SmPd5Au4 [P4/m]
functional: r²SCAN
E_form: -0.4 eV atom⁻¹

Bi1 K2 Ni3 O8 [P2_1/c, No. 14]
functional: r2SCAN+U
E_form: -1.2 eV atom⁻¹

Ca1 Mg1 N2 [R-3m, No. 166]
functional: r²SCAN
E_form: -0.8 eV atom⁻¹

Ge1 Se2 [I4_1/a, No. 88]
functional: r2SCAN+rVV10
E_form: -0.3 eV atom⁻¹
measured: Ge1 Se2 (phase not stated): formation enthalpy -90 kJ/mol (298 K)

AlO(OH) [P21/m]
functional: r²SCAN
E_form: -2.5 eV atom⁻¹
measured: AlO(OH) (boehmite, Cmcm): formation enthalpy -985.3 kJ/mol (298 K)

Co1 S2 Zn1 [P-4m2, No. 115]
functional: r²SCAN
E_form: -0.7 eV atom⁻¹

As1 I1 Mg1 Zn1 [P3m1, No. 156]
functional: r²SCAN
E_form: -0.6 eV atom⁻¹

Nd1 Pr1 Te2 [P4/mmm, No. 123]
functional: r2SCAN+rVV10
E_form: -1.7 eV atom⁻¹

Mn5 N3 [I4/mmm, No. 139]
functional: r²SCAN
E_form: -0.5 eV atom⁻¹

La7 Mo6 O30 Sc1 [R-3, No. 148]
functional: r2SCAN+U
E_form: -3.0 eV atom⁻¹

P1 Pb1 Te3 [R-3, No. 148]
functional: HSE06+D3
E_form: -0.1 eV atom⁻¹

As3 Li1 Si2 [Cmc2_1, No. 36]
functional: r2SCANh
E_form: -0.3 eV atom⁻¹

Hf1 N2 Zn1 [P3m1, No. 156]
functional: r²SCAN
E_form: -1.2 eV atom⁻¹

C [Immm, No. 71]
functional: r2SCAN+rVV10
E_form: 0.4 eV atom⁻¹
measured: C (diamond, Fd-3m): formation enthalpy 1.85 kJ/mol, or 0.01917 eV/atom (298.15 K)

B4 F25 Mg2 Sb3 [P3, No. 143]
functional: r2SCAN+rVV10
E_form: -3.0 eV atom⁻¹

Hf1 N2 Ta2 [P6_3/mmc, No. 194]
functional: r²SCAN
E_form: -1.3 eV atom⁻¹

Dy2PbN [P63/mmc]
functional: r²SCAN
E_form: -1.3 eV atom⁻¹

Ir2 La1 O6 Pt1 [Cmmm, No. 65]
functional: r²SCAN
E_form: -1.5 eV atom⁻¹

Ga2 S1 [P6_3/mmc, No. 194]
functional: r2SCAN+rVV10
E_form: -0.2 eV atom⁻¹

Ag1 As1 Cd2 I2 [I-4m2, No. 119]
functional: r²SCAN
E_form: -0.4 eV atom⁻¹

Mg2IrAg [P4/mmm]
functional: r²SCAN
E_form: -0.3 eV atom⁻¹

Au1 Hg2 [I4/mcm, No. 140]
functional: r²SCAN
E_form: 0.0 eV atom⁻¹

Bi8 Cd4 Li7 Mg4 Na1 [Cm, No. 8]
functional: r2SCAN+rVV10
E_form: -0.4 eV atom⁻¹

B3 Cs1 Se5 [P2_1, No. 4]
functional: r2SCAN+rVV10
E_form: -0.4 eV atom⁻¹

C1 N3 Nb1 Sc2 Ti1 [P6_3mc, No. 186]
functional: PBEsol
E_form: -1.7 eV atom⁻¹

Fe1 N2 Ti1 [R-3m, No. 166]
functional: r²SCAN
E_form: -1.0 eV atom⁻¹

HgAu2SnSe4 [I-4]
functional: r2SCAN+rVV10
E_form: -0.1 eV atom⁻¹

F5 K2 Ni1 [Pnma, No. 62]
functional: r2SCAN+U
E_form: -2.6 eV atom⁻¹

Ba2MgC6O6N6 [R-3]
functional: HSE06
E_form: -1.2 eV atom⁻¹

Cu3Fe4AuO8 [R-3m]
functional: PBE0
E_form: -1.2 eV atom⁻¹

Co2 Mn10 S7 [P-4m2, No. 115]
functional: r²SCAN
E_form: -0.8 eV atom⁻¹

Au2 Zn3 [Fdd2, No. 43]
functional: r2SCAN+rVV10
E_form: -0.2 eV atom⁻¹